When a neutral S vacancy in Sr4SSe3 (space group P2/c) (32-atom cell, from the pure elements) is calculated with PBEsol, the formation energy is 4.82 eV.
We ran optPBE-vdW on neutral Cu on the Zn site in Zn2CuTi3 (space group P4/mmm, #123) (24-atom cell, from the pure elements) (remark: doubtful: it includes the strain energy of another functional's geometry) and found that its formation energy is 0.33 eV.
When a neutral native Bi interstitial in Bi2Rh2Y (space group Pmmn, #59) (30-atom cell, from the pure elements) is calculated with PBEsol, the formation energy is 1.82 eV.
We ran vdW-DF-cx on a neutral Sr-site vacancy in ordered Ba0.5Sr0.5Mg2 (space group F-43m, #216) (24-atom cell, from the pure elements) (remark: doubtful: it includes the strain energy of another functional's geometry) and found that its formation energy is 2.26 eV.
We ran HSE06 on a neutral W-site vacancy in Mo5WTa (space group I4mm, #107) (35-atom cell, from the pure elements) (remark: doubtful: it includes the strain energy of another functional's geometry) and found that its formation energy is 4.76 eV.
When a neutral Pt-site vacancy (site 3 of 7) in In5Pt11 (space group P2/m, #10) (32-atom cell, Pt-rich) is calculated with SOGGA11 (remark: doubtful: it includes the strain energy of another functional's geometry), the formation energy is 0.99 eV.
We ran HSE06 on a neutral Ta-site vacancy in TaZr5C2N4 (space group P-6m2, #187) (48-atom cell, from the pure elements) (remark: doubtful: it includes the strain energy of another functional's geometry) and found that its formation energy is 4.21 eV.
When a neutral Ge-site vacancy (10-fold site) in Pd6BaGe4 (space group P-6m2, #187) (33-atom cell, from the pure elements) is calculated with r2SCAN+SOC (remark: doubtful: it includes the strain energy of another functional's geometry), the formation energy is 1.15 eV.
We ran r²SCAN on a neutral Co-site vacancy (site 3 of 4) in NiCo8Zr3 (space group Cm, #8) (36-atom cell, from the pure elements) and found that its formation energy is 2.00 eV.
When a neutral Mg-site vacancy in ordered Mg0.25Cd0.75O (space group Cmmm, #65) (32-atom cell, from the pure elements) is calculated with r²SCAN, the formation energy is 7.26 eV.
We ran BEEF-vdW on a neutral Ga interstitial in Ca2ZnGa4Al3 (space group P-4m2) (30-atom cell, from the pure elements) (remark: doubtful: it includes the strain energy of another functional's geometry) and found that its formation energy is 2.37 eV.
When a neutral native Au interstitial in AuAgK4P2 (space group C2/m, #12) (32-atom cell, from the pure elements) is calculated with optB86b-vdW (remark: doubtful: it includes the strain energy of another functional's geometry), the formation energy is 1.43 eV.